r2SCAN predicts that CuMnHfSe4 in Imma has an EFG tensor eigenvalue V<sub>zz</sub> for Cu of -1.52 ×10²¹ V/m², an asymmetry parameter of the electric field gradient at Cu of 0.90, a Cu NQCC (absolute value) of 8.07 MHz, a highest ν<sub>NQR</sub>(Cu) of 4.54 MHz, an EFG tensor eigenvalue V<sub>zz</sub> for Mn of 1.33 ×10²¹ V/m² and an asymmetry parameter of the electric field gradient at Mn of 0.06.

r²SCAN+U gives Ba<sub>2</sub>CuIr<sub>3</sub>O<sub>12</sub> in P-1 an EFG tensor eigenvalue V<sub>zz</sub> for Ba of -16.2 ×10²¹ V/m², an asymmetry parameter of the electric field gradient at Ba of 0.15, a Ba NQCC (absolute value) of 92.3 MHz, a highest ν<sub>NQR</sub>(Ba) of 46.3 MHz, an EFG tensor eigenvalue V<sub>zz</sub> for Cu of -11.7 ×10²¹ V/m² and an asymmetry parameter of the electric field gradient at Cu of 0.22.

r2SCAN predicts that LaMgCo in Cmcm has an EFG tensor eigenvalue V<sub>zz</sub> for La of -6.48 ×10²¹ V/m², an asymmetry parameter of the electric field gradient at La of 0.24, a La NQCC (absolute value) of 32.3 MHz, a highest ν<sub>NQR</sub>(La) of 6.88 MHz, an EFG tensor eigenvalue V<sub>zz</sub> for Mg of -0.63 ×10²¹ V/m² and an asymmetry parameter of the electric field gradient at Mg of 0.14.

r2SCAN predicts that AgCa<sub>2</sub>FeN in P4/mmm has an EFG tensor eigenvalue V<sub>zz</sub> for Ca of -4.84 ×10²¹ V/m², an asymmetry parameter of the electric field gradient at Ca of 0.03, a Ca NQCC (absolute value) of 4.77 MHz, a highest ν<sub>NQR</sub>(Ca) of 1.02 MHz, an EFG tensor eigenvalue V<sub>zz</sub> for Fe of -9.91 ×10²¹ V/m² and an asymmetry parameter of the electric field gradient at Fe of 0.00.

r²SCAN+rVV10 gives Br<sub>5</sub>Fr<sub>2</sub>Li<sub>3</sub> in C2/m an EFG tensor eigenvalue V<sub>zz</sub> for Fr of 14.8 ×10²¹ V/m² and an asymmetry parameter of the electric field gradient at Fr of 0.93.

r²SCAN+rVV10 predicts that Bi<sub>3</sub>Ca<sub>7</sub>N<sub>2</sub> in Cmmm has an EFG tensor eigenvalue V<sub>zz</sub> for N of -0.94 ×10²¹ V/m², an asymmetry parameter of the electric field gradient at N of 0.28, a N NQCC (absolute value) of 0.464 MHz and a highest ν<sub>NQR</sub>(N) of 0.380 MHz.

r2SCAN predicts that AgPd<sub>5</sub> in Pmmn has an EFG tensor eigenvalue V<sub>zz</sub> for Ag of -0.23 ×10²¹ V/m² and an asymmetry parameter of the electric field gradient at Ag of 0.39.

r2SCAN predicts that La4GaCBi in Cmcm has an EFG tensor eigenvalue V<sub>zz</sub> for Ga of -3.76 ×10²¹ V/m², an asymmetry parameter of the electric field gradient at Ga of 0.11, a Ga NQCC (absolute value) of 15.5 MHz, a highest ν<sub>NQR</sub>(Ga) of 7.79 MHz, an EFG tensor eigenvalue V<sub>zz</sub> for C of 1.59 ×10²¹ V/m² and an asymmetry parameter of the electric field gradient at C of 0.16.

r2SCAN predicts that La2Mg3Pt2Al in Cm has an EFG tensor eigenvalue V<sub>zz</sub> for Al of 1.22 ×10²¹ V/m², an asymmetry parameter of the electric field gradient at Al of 0.40, an Al NQCC (absolute value) of 4.32 MHz and a highest ν<sub>NQR</sub>(Al) of 1.26 MHz.

r²SCAN+rVV10 gives SeSr<sub>3</sub>Te<sub>2</sub> in Immm an EFG tensor eigenvalue V<sub>zz</sub> for Te of 1.66 ×10²¹ V/m², an asymmetry parameter of the electric field gradient at Te of 0.29, an EFG tensor eigenvalue V<sub>zz</sub> for Se of -2.09 ×10²¹ V/m² and an asymmetry parameter of the electric field gradient at Se of 0.53.

r²SCAN+rVV10 predicts that Tl2TiCl4F2 in C2/m has an EFG tensor eigenvalue V<sub>zz</sub> for Tl of -3.43 ×10²¹ V/m², an asymmetry parameter of the electric field gradient at Tl of 0.85, an EFG tensor eigenvalue V<sub>zz</sub> for Ti of -9.85 ×10²¹ V/m², an asymmetry parameter of the electric field gradient at Ti of 0.01, a Ti NQCC (absolute value) of 58.8 MHz and a highest ν<sub>NQR</sub>(Ti) of 12.6 MHz.

r²SCAN+U gives O<sub>6</sub>TaTiV<sub>2</sub> in P1 an EFG tensor eigenvalue V<sub>zz</sub> for Ti of 5.91 ×10²¹ V/m², an asymmetry parameter of the electric field gradient at Ti of 0.15, a Ti NQCC (absolute value) of 35.3 MHz, a highest ν<sub>NQR</sub>(Ti) of 7.54 MHz, an EFG tensor eigenvalue V<sub>zz</sub> for Ta of 9.31 ×10²¹ V/m² and an asymmetry parameter of the electric field gradient at Ta of 0.28.

r2SCAN gives double perovskite AlCa<sub>2</sub>O<sub>6</sub>Ta an EFG tensor eigenvalue V<sub>zz</sub> for Ca of -2.04 ×10²¹ V/m², an asymmetry parameter of the electric field gradient at Ca of 0.59, a Ca NQCC (absolute value) of 2.01 MHz, a highest ν<sub>NQR</sub>(Ca) of 0.416 MHz, an EFG tensor eigenvalue V<sub>zz</sub> for Al of -0.148 ×10²¹ V/m² and an asymmetry parameter of the electric field gradient at Al of 0.60.

r2SCAN predicts that Bi<sub>3</sub>CuS<sub>6</sub>Sr in Pmc2<sub>1</sub> has an EFG tensor eigenvalue V<sub>zz</sub> for Sr of 2.66 ×10²¹ V/m², an asymmetry parameter of the electric field gradient at Sr of 0.60, a Sr NQCC (absolute value) of 19.6 MHz, a highest ν<sub>NQR</sub>(Sr) of 3.17 MHz, an EFG tensor eigenvalue V<sub>zz</sub> for Cu of 4.38 ×10²¹ V/m² and an asymmetry parameter of the electric field gradient at Cu of 0.06.

r²SCAN+rVV10 predicts that C<sub>9</sub>H<sub>10</sub>AgNO<sub>2</sub> in P2<sub>1</sub> has an EFG tensor eigenvalue V<sub>zz</sub> for Ag of -22.4 ×10²¹ V/m², an asymmetry parameter of the electric field gradient at Ag of 0.20, an EFG tensor eigenvalue V<sub>zz</sub> for N of -5.31 ×10²¹ V/m², an asymmetry parameter of the electric field gradient at N of 0.55, a N NQCC (absolute value) of 2.62 MHz and a highest ν<sub>NQR</sub>(N) of 2.33 MHz.

r2SCAN gives Ca<sub>2</sub>Fe<sub>2</sub>LiN<sub>3</sub> in C2/c an EFG tensor eigenvalue V<sub>zz</sub> for Li of -0.44 ×10²¹ V/m², an asymmetry parameter of the electric field gradient at Li of 0.01, a Li NQCC (absolute value) of 0.428 MHz, a highest ν<sub>NQR</sub>(Li) of 0.214 MHz, an EFG tensor eigenvalue V<sub>zz</sub> for Ca of 2.27 ×10²¹ V/m² and an asymmetry parameter of the electric field gradient at Ca of 0.92.

r²SCAN+rVV10 gives As<sub>2</sub>HO<sub>6</sub>P in P2<sub>1</sub>/c an EFG tensor eigenvalue V<sub>zz</sub> for H of 3.25 ×10²¹ V/m², an asymmetry parameter of the electric field gradient at H of 0.10, a H NQCC (absolute value) of 0.224 MHz, a highest ν<sub>NQR</sub>(H) of 0.174 MHz, an EFG tensor eigenvalue V<sub>zz</sub> for P of -2.59 ×10²¹ V/m² and an asymmetry parameter of the electric field gradient at P of 0.52.

r²SCAN+rVV10 predicts that La2AgScSe5 in Cmc21 has an EFG tensor eigenvalue V<sub>zz</sub> for Ag of 10.0 ×10²¹ V/m², an asymmetry parameter of the electric field gradient at Ag of 0.27, an EFG tensor eigenvalue V<sub>zz</sub> for Sc of -2.66 ×10²¹ V/m², an asymmetry parameter of the electric field gradient at Sc of 0.39, a Sc NQCC (absolute value) of 14.1 MHz and a highest ν<sub>NQR</sub>(Sc) of 2.98 MHz.

r2SCAN predicts that LaFePdSb2 in P21/m has an EFG tensor eigenvalue V<sub>zz</sub> for La of -3.36 ×10²¹ V/m², an asymmetry parameter of the electric field gradient at La of 0.00, a La NQCC (absolute value) of 16.7 MHz, a highest ν<sub>NQR</sub>(La) of 3.58 MHz, an EFG tensor eigenvalue V<sub>zz</sub> for Fe of -3.83 ×10²¹ V/m² and an asymmetry parameter of the electric field gradient at Fe of 0.89.

r²SCAN+U predicts that Cl<sub>6</sub>PuSr in R-3 has an EFG tensor eigenvalue V<sub>zz</sub> for Sr of -0.45 ×10²¹ V/m², an asymmetry parameter of the electric field gradient at Sr of 0.00, a Sr NQCC (absolute value) of 3.34 MHz, a highest ν<sub>NQR</sub>(Sr) of 0.557 MHz, an EFG tensor eigenvalue V<sub>zz</sub> for Cl of 6.51 ×10²¹ V/m² and an asymmetry parameter of the electric field gradient at Cl of 0.24.

r2SCAN predicts that Ag<sub>2</sub>Au<sub>4</sub>La<sub>3</sub> in C2/m has an EFG tensor eigenvalue V<sub>zz</sub> for Ag of 13.2 ×10²¹ V/m² and an asymmetry parameter of the electric field gradient at Ag of 0.14.

r2SCAN predicts that AgSc<sub>2</sub>Zn<sub>2</sub> in P4/mbm has an EFG tensor eigenvalue V<sub>zz</sub> for Sc of -2.64 ×10²¹ V/m², an asymmetry parameter of the electric field gradient at Sc of 0.81, a Sc NQCC (absolute value) of 14.0 MHz, a highest ν<sub>NQR</sub>(Sc) of 2.80 MHz, an EFG tensor eigenvalue V<sub>zz</sub> for Ag of 12.1 ×10²¹ V/m² and an asymmetry parameter of the electric field gradient at Ag of 0.00.

r²SCAN+U gives SrFe2(PO4)2·2H2O in C2/m an EFG tensor eigenvalue V<sub>zz</sub> for P of -1.18 ×10²¹ V/m² and an asymmetry parameter of the electric field gradient at P of 0.41.

r2SCAN gives B<sub>2</sub>BiO<sub>6</sub>Sr in C2/c an EFG tensor eigenvalue V<sub>zz</sub> for Sr of -2.99 ×10²¹ V/m², an asymmetry parameter of the electric field gradient at Sr of 0.50, a Sr NQCC (absolute value) of 22.0 MHz, a highest ν<sub>NQR</sub>(Sr) of 3.60 MHz, an EFG tensor eigenvalue V<sub>zz</sub> for Bi of 3.93 ×10²¹ V/m² and an asymmetry parameter of the electric field gradient at Bi of 0.92.

r2SCAN gives CoFeTi<sub>4</sub> in P4/mmm an EFG tensor eigenvalue V<sub>zz</sub> for Fe of 0.50 ×10²¹ V/m², an asymmetry parameter of the electric field gradient at Fe of 0.00, an EFG tensor eigenvalue V<sub>zz</sub> for Co of -1.49 ×10²¹ V/m², an asymmetry parameter of the electric field gradient at Co of 0.00, a Co NQCC (absolute value) of 15.1 MHz and a highest ν<sub>NQR</sub>(Co) of 3.24 MHz.

r2SCAN predicts that InLi<sub>2</sub>NpO<sub>6</sub> in R3 has an EFG tensor eigenvalue V<sub>zz</sub> for In of -0.157 ×10²¹ V/m², an asymmetry parameter of the electric field gradient at In of 0.00, an In NQCC (absolute value) of 2.94 MHz, a highest ν<sub>NQR</sub>(In) of 0.489 MHz, an EFG tensor eigenvalue V<sub>zz</sub> for Np of -5.68 ×10²¹ V/m² and an asymmetry parameter of the electric field gradient at Np of 0.00.

r2SCAN gives Ga<sub>4</sub>Ti<sub>2</sub>Zr in I4/mmm an EFG tensor eigenvalue V<sub>zz</sub> for Zr of 8.79 ×10²¹ V/m², an asymmetry parameter of the electric field gradient at Zr of 0.00, a Zr NQCC (absolute value) of 37.4 MHz, a highest ν<sub>NQR</sub>(Zr) of 11.2 MHz, an EFG tensor eigenvalue V<sub>zz</sub> for Ti of -3.81 ×10²¹ V/m² and an asymmetry parameter of the electric field gradient at Ti of 0.00.

r²SCAN+rVV10 predicts that Cs<sub>4</sub>Ge<sub>2</sub>S<sub>7</sub> in C2/c has an EFG tensor eigenvalue V<sub>zz</sub> for Ge of -9.86 ×10²¹ V/m², an asymmetry parameter of the electric field gradient at Ge of 0.88, a Ge NQCC (absolute value) of 46.7 MHz and a highest ν<sub>NQR</sub>(Ge) of 7.28 MHz.

r2SCAN predicts that LaNiP<sub>2</sub>Pd in P4/nmm has an EFG tensor eigenvalue V<sub>zz</sub> for La of -1.92 ×10²¹ V/m², an asymmetry parameter of the electric field gradient at La of 0.00, a La NQCC (absolute value) of 9.58 MHz, a highest ν<sub>NQR</sub>(La) of 2.05 MHz, an EFG tensor eigenvalue V<sub>zz</sub> for Ni of -0.46 ×10²¹ V/m² and an asymmetry parameter of the electric field gradient at Ni of 0.00.

r²SCAN+rVV10 predicts that La5AsSe4 in I4/mmm has an EFG tensor eigenvalue V<sub>zz</sub> for As of -0.32 ×10²¹ V/m², an asymmetry parameter of the electric field gradient at As of 0.00, an As NQCC (absolute value) of 2.40 MHz and a highest ν<sub>NQR</sub>(As) of 1.20 MHz.

r2SCAN gives HfMn<sub>6</sub>Sn<sub>6</sub> in P6/mmm an EFG tensor eigenvalue V<sub>zz</sub> for Hf of 1.96 ×10²¹ V/m², an asymmetry parameter of the electric field gradient at Hf of 0.00, a Hf NQCC (absolute value) of 160 MHz, a highest ν<sub>NQR</sub>(Hf) of 34.3 MHz, an EFG tensor eigenvalue V<sub>zz</sub> for Mn of -3.72 ×10²¹ V/m² and an asymmetry parameter of the electric field gradient at Mn of 0.36.

r²SCAN+rVV10 predicts that Cl<sub>6</sub>Fr<sub>2</sub>NaTl in Fm-3m has an EFG tensor eigenvalue V<sub>zz</sub> for Fr of 0.00 ×10²¹ V/m², an EFG tensor eigenvalue V<sub>zz</sub> for Na of 0.00 ×10²¹ V/m², an EFG tensor eigenvalue V<sub>zz</sub> for Tl of 0.00 ×10²¹ V/m², an EFG tensor eigenvalue V<sub>zz</sub> for Cl of 13.6 ×10²¹ V/m², an asymmetry parameter of the electric field gradient at Cl of 0.00 and a Cl NQCC (absolute value) of 26.9 MHz.